{"formula": "Ga3VO7", "sg": "R3m", "case": "Ti substituting for Ga, 1 in 9", "xc": "DFT-HSE06", "calculated HOMO-LUMO energy gap ΔE_HL [eV]": 2.657, "net magnetic moment of the simulation cell (spin only) [μ_B]": 1, "largest atomic spin magnetic moment [μ_B]": 0.925}
{"formula": "GeS", "sg": "R3m", "case": "substitutional O impurity at the S site (OS), 1 in 16", "xc": "AM05", "calculated HOMO-LUMO energy gap ΔE_HL [eV]": 0.019}
{"formula": "In8P5Sb3", "sg": "Pm", "case": "As substituting for Sb (site 1 of 3), 1 in 6", "xc": "DFT-HSE06", "calculated HOMO-LUMO energy gap ΔE_HL [eV]": 0.190}
{"formula": "Ti2La2SiO9", "sg": "C2/m", "case": "substitutional In impurity at the Ti site (InTi) (site 1 of 2), 1 in 4", "xc": "DFT-r2SCAN", "calculated HOMO-LUMO energy gap ΔE_HL [eV]": 0.088}
{"formula": "P2Se", "sg": "P2_1/m", "case": "substitutional I impurity at the Se site (ISe), 1 in 8", "xc": "r2SCAN+D3(BJ)", "calculated HOMO-LUMO energy gap ΔE_HL [eV]": 0.000}
{"formula": "SnCdPSb", "sg": "I2_12_12_1", "xc": "r2SCAN+rVV10", "calculated HOMO-LUMO energy gap ΔE_HL [eV]": 0.042}
{"formula": "Ge2Si3", "sg": "I-4m2", "case": "neutral interstitial Si (Si_i), 30-atom cell", "xc": "DFT-PBEsol", "calculated HOMO-LUMO energy gap ΔE_HL [eV]": 0.000}
{"formula": "InBiTe", "sg": "Pnma", "case": "Sb substituting for Te, 1 in 8", "xc": "DFT-HSE06", "calculated HOMO-LUMO energy gap ΔE_HL [eV]": 0.000}
{"formula": "Tl2ScKI6", "sg": "R3", "case": "neutral Cu interstitial (Cu_i), 30-atom cell", "xc": "LC-ωPBE", "calculated HOMO-LUMO energy gap ΔE_HL [eV]": 4.882, "net magnetic moment of the simulation cell (spin only) [μ_B]": 1, "largest atomic spin magnetic moment [μ_B]": 0.806}
{"formula": "Ga3InN4", "sg": "R3m", "case": "substitutional C impurity at the N site (CN) (site 3 of 4), 25% C", "xc": "DFT-PBEsol", "calculated HOMO-LUMO energy gap ΔE_HL [eV]": 0.000}
{"formula": "Bi3InTe6", "sg": "Cm", "case": "I substituting for Te (site 6 of 6), 1 in 18", "xc": "HSE06+D3(BJ)", "calculated HOMO-LUMO energy gap ΔE_HL [eV]": 0.000}
{"formula": "NbVO4", "sg": "Pmma", "xc": "HISS", "calculated HOMO-LUMO energy gap ΔE_HL [eV]": 2.644, "largest atomic spin magnetic moment [μ_B]": 1.561}
{"formula": "ZnLiKO2", "sg": "C2/m", "case": "substitutional Fe impurity at the Zn site (FeZn), 1 in 6", "xc": "DFT-HSE06", "calculated HOMO-LUMO energy gap ΔE_HL [eV]": 2.243, "net magnetic moment of the simulation cell (spin only) [μ_B]": 4, "largest atomic spin magnetic moment [μ_B]": 3.548}
{"formula": "SnMg4SiO8", "sg": "C2/m", "case": "neutral Si antisite on the Mg site (SiMg) (4-fold site), 28-atom cell", "xc": "DD-RSH-CAM", "calculated HOMO-LUMO energy gap ΔE_HL [eV]": 3.260}
{"formula": "chalcopyrite CdSnP2", "sg": "I-42d", "case": "Ni substituting for Cd, 10% Ni", "xc": "DFT-HSE06", "calculated HOMO-LUMO energy gap ΔE_HL [eV]": 0.477}
{"formula": "TlCd2AgS4", "sg": "I-42m", "xc": "DD-PBE0", "calculated HOMO-LUMO energy gap ΔE_HL [eV]": 1.010}
{"formula": "chalcopyrite AlAgS2", "case": "substitutional Sn impurity at the Ag site (SnAg), 1 in 8", "xc": "DFT-HSE06", "calculated HOMO-LUMO energy gap ΔE_HL [eV]": 0.000}
{"formula": "RuLaBa2O6", "sg": "R-3", "case": "substitutional As impurity at the O site (AsO), 1 in 18", "xc": "r2SCAN+D3(BJ)", "remark": "not the ground state", "calculated HOMO-LUMO energy gap ΔE_HL [eV]": 0.000}
{"formula": "CsAgSnCl6", "sg": "P312", "case": "neutral Cl vacancy, 27-atom cell", "xc": "revM11", "calculated HOMO-LUMO energy gap ΔE_HL [eV]": 5.928, "net magnetic moment of the simulation cell (spin only) [μ_B]": 1, "largest atomic spin magnetic moment [μ_B]": 0.320}
{"formula": "rhombohedral AlBiO3", "sg": "R3c", "case": "substitutional vanadium impurity at the Al site, 7.14% V", "xc": "B3PW91", "calculated HOMO-LUMO energy gap ΔE_HL [eV]": 3.182, "net magnetic moment of the simulation cell (spin only) [μ_B]": 2, "largest atomic spin magnetic moment [μ_B]": 1.819}
{"formula": "SnGe", "sg": "P-6m2", "case": "neutral Sn antisite on the Ge site (SnGe) (site 1 of 3), 36-atom cell", "xc": "DFT-PBEsol", "calculated HOMO-LUMO energy gap ΔE_HL [eV]": 0.000}
{"formula": "KTlTe2", "sg": "I4/mcm", "case": "Pb substituting for Tl, 1 in 8", "xc": "DFT (LDA)", "calculated HOMO-LUMO energy gap ΔE_HL [eV]": 0.000}
{"formula": "skippenite (Bi2Se2Te)", "case": "substitutional P impurity at the Te site (PTe), 1 in 7", "xc": "HSE06+D3(BJ)", "calculated HOMO-LUMO energy gap ΔE_HL [eV]": 0.000}
{"formula": "Ga5In3P7As", "sg": "Cm", "case": "substitutional Ge impurity at the Ga site (GeGa) (site 2 of 5), 1 in 10", "xc": "DFT-HSE06", "calculated HOMO-LUMO energy gap ΔE_HL [eV]": 0.000}